DFT results

Q: What does r²SCAN+rVV10 give for a neutral Se vacancy (site 1 of 3) in W3VS5Se3 [Pm] (24-atom cell)?
A: The mean radial displacement of the defect's first coordination shell (positive outward) is -0.061 Å and the maximum host-atom displacement is 0.092 Å.

Task: estimate the DFT-r2SCAN result for a neutral vacant Ru site (Va_Ru) in HfRu2FeC [P4/mmm] (30 atoms per supercell).
Answer: mean radial displacement of the defect's first coordination shell (positive outward) -0.244 Å and maximum host-atom displacement 0.246 Å

Q: What does DFT-r2SCAN give for a neutral Sb-on-As antisite in Al4AsSb3 [P3m1] (72-atom cell)?
A: The mean radial displacement of the defect's first coordination shell (positive outward) is 0.141 Å and the maximum host-atom displacement is 0.162 Å.

Q: What does DFT-r2SCAN give for a neutral vacant Zr site (Va_Zr) in ZrRuAu2 [P4/mmm] (32 atoms per supercell)?
A: The mean radial displacement of the defect's first coordination shell (positive outward) is -0.045 Å and the maximum host-atom displacement is 0.080 Å.

Q: What does DFT-r2SCAN give for a neutral vacant Pd site (Va_Pd) in Hf2MoPd [Fm-3m] (32 atoms per supercell)?
A: The mean radial displacement of the defect's first coordination shell (positive outward) is -0.064 Å and the maximum host-atom displacement is 0.064 Å.

Q: What does DFT-r2SCAN give for a neutral Ir-on-Ga antisite (Ir_Ga) in Hf5IrGa2 [Fmmm] (32 atoms per supercell)?
A: The mean radial displacement of the defect's first coordination shell (positive outward) is -0.011 Å and the maximum host-atom displacement is 0.131 Å.

Q: What does DFT-r2SCAN give for a neutral vacant Pt site (Va_Pt) in SrPtZn [P4/nmm] (24 atoms per supercell)?
A: The mean radial displacement of the defect's first coordination shell (positive outward) is 0.062 Å and the maximum host-atom displacement is 0.139 Å.

Q: What does DFT-r2SCAN give for a neutral Rh-on-La antisite (Rh_La) in LaRhGa [P4/nmm] (24 atoms per supercell)?
A: The mean radial displacement of the defect's first coordination shell (positive outward) is -0.069 Å and the maximum host-atom displacement is 0.289 Å.

Task: estimate the DFT-r2SCAN result for a neutral vacant Ga site (Va_Ga) in InGaAl4Sb6 [Pm] (48 atoms per supercell).
Answer: mean radial displacement of the defect's first coordination shell (positive outward) -0.277 Å and maximum host-atom displacement 0.548 Å

Task: estimate the r²SCAN+D3(BJ) result for a neutral vacant S site (Va_S) (site 1 of 3) in ordered ZrS1.5Te0.5 [C2/m] (36 atoms per supercell).
Answer: mean radial displacement of the defect's first coordination shell (positive outward) 0.397 Å and maximum host-atom displacement 0.439 Å

Q: What does DFT-r2SCAN give for a neutral Co vacancy in Co2NiCuAl4 [P4/mmm] (32-atom cell)?
A: The mean radial displacement of the defect's first coordination shell (positive outward) is -0.033 Å and the maximum host-atom displacement is 0.043 Å.

Q: What does DFT-r2SCAN give for a neutral Co-on-Sc antisite in ScHfIrCo [F-43m] (32-atom cell)?
A: The mean radial displacement of the defect's first coordination shell (positive outward) is -0.014 Å and the maximum host-atom displacement is 0.074 Å.

Task: estimate the DFT-r2SCAN result for a neutral vacant Ag site (Va_Ag) in PdAgTl2Cl6 [Fm-3m] (40 atoms per supercell).
Answer: mean radial displacement of the defect's first coordination shell (positive outward) 0.093 Å and maximum host-atom displacement 0.115 Å

Q: What does DFT-r2SCAN give for a neutral P vacancy (8-fold site) in Rb3KCu2P2 [Pm] (32-atom cell)?
A: The mean radial displacement of the defect's first coordination shell (positive outward) is -0.036 Å and the maximum host-atom displacement is 0.408 Å.

Task: estimate the DFT-r2SCAN result for a neutral Pt-on-Ag antisite (Pt_Ag) (site 2 of 2) in PtPd5Ag4 [P4/mmm] (40 atoms per supercell).
Answer: mean radial displacement of the defect's first coordination shell (positive outward) -0.021 Å and maximum host-atom displacement 0.053 Å

Q: What does DFT-PBEsol give for a neutral vacant Co site (Va_Co) in ErCoGa5 [P4/mmm] (28 atoms per supercell)?
A: The mean radial displacement of the defect's first coordination shell (positive outward) is -0.040 Å and the maximum host-atom displacement is 0.042 Å.

Q: What does DFT-r2SCAN give for a neutral vacant Hf site (Va_Hf) (15-fold site) in Hf5Mo5Ge6 [P321] (32 atoms per supercell)?
A: The mean radial displacement of the defect's first coordination shell (positive outward) is -0.007 Å and the maximum host-atom displacement is 0.292 Å.

Q: What does DFT-PBEsol give for a neutral vacant As site (Va_As) (site 2 of 8) in ordered In0.75Al0.25As [Pm] (32 atoms per supercell)?
A: The mean radial displacement of the defect's first coordination shell (positive outward) is -0.244 Å and the maximum host-atom displacement is 0.739 Å.

Task: estimate the DFT-r2SCAN result for a neutral Ni-on-Pd antisite (Ni_Pd) (next to 2 Co, 4 Fe, 4 Ni and 2 Pd) in Fe3CoPd2Ni6 [Pm] (24 atoms per supercell).
Answer: mean radial displacement of the defect's first coordination shell (positive outward) -0.046 Å and maximum host-atom displacement 0.068 Å

Q: What does DFT-r2SCAN give for a neutral vacant Se site (Va_Se) (next to 1 Ag, 2 Na and 3 Y) in NaY2AgSe4 [P2/m] (32 atoms per supercell)?
A: The mean radial displacement of the defect's first coordination shell (positive outward) is -0.312 Å and the maximum host-atom displacement is 2.211 Å.

Q: What does DFT-r2SCAN give for a neutral As vacancy (site 1 of 2) in La6BiAs3Te2 [P-1] (36-atom cell)?
A: The mean radial displacement of the defect's first coordination shell (positive outward) is 0.082 Å and the maximum host-atom displacement is 0.109 Å.

Q: What does DFT-r2SCAN give for a neutral vacant Ga site (Va_Ga) (site 3 of 6) in ordered GaAs0.625Sb0.375 [Pmm2] (32 atoms per supercell)?
A: The mean radial displacement of the defect's first coordination shell (positive outward) is -0.141 Å and the maximum host-atom displacement is 0.181 Å.

Q: What does DFT-r2SCAN give for a neutral vacant Fe site (Va_Fe) in CaFeSbO5 [C2/c] (32 atoms per supercell)?
A: The mean radial displacement of the defect's first coordination shell (positive outward) is 0.078 Å and the maximum host-atom displacement is 0.930 Å.

Task: estimate the DFT-r2SCAN result for a neutral vacant Ag site (Va_Ag) (site 2 of 3) in Sc6IrAg5 [Immm] (24 atoms per supercell).
Answer: mean radial displacement of the defect's first coordination shell (positive outward) -0.017 Å and maximum host-atom displacement 0.093 Å